{"compound": "Al6Be2O11", "space_group": "C2/c, #15", "method": "r2SCAN", "magnetic moment per atom [μB per atom]": 0.00}
{"compound": "Zr5Pt2N4", "space_group": "P-3m1, #164", "method": "r2SCAN", "magnetic moment per atom [μB per atom]": 0.00}
{"compound": "Al4GaRu4Ge", "space_group": "Pmma, #51", "method": "r2SCAN", "magnetic moment per atom [μB per atom]": 0.00}
{"compound": "Mo3CuCsO10", "space_group": "P2_1/m, #11", "method": "HSE06", "magnetic moment per atom [μB per atom]": 0.00}
{"compound": "SnCuCsSe3", "space_group": "Cmcm, #63", "method": "r2SCAN+rVV10", "magnetic moment per atom [μB per atom]": 0.00}
{"compound": "V6Na2C11", "space_group": "Fmmm, #69", "method": "r2SCAN", "magnetic moment per atom [μB per atom]": 0.00}
{"compound": "NbGa5La3O14", "space_group": "C2, #5", "method": "r2SCAN", "remark": "the magnetic order is undecided", "magnetic moment per atom [μB per atom]": 0.04}
{"compound": "Zr2O2N", "space_group": "P-3m1, #164", "method": "r2SCAN", "magnetic moment per atom [μB per atom]": 0.00}
{"compound": "InSi4S", "space_group": "R-3m, #166", "method": "optB86b-vdW", "magnetic moment per atom [μB per atom]": 0.00}
{"compound": "HgBa3K2As2S2", "space_group": "P-3m1, #164", "method": "r2SCAN", "magnetic moment per atom [μB per atom]": 0.00}
{"compound": "Ir2ScSi2", "space_group": "I4/mmm, #139", "method": "r2SCAN", "magnetic moment per atom [μB per atom]": 0.00}
{"compound": "Tl23HgP12O42", "space_group": "P1, #1", "method": "r2SCAN", "magnetic moment per atom [μB per atom]": 0.00}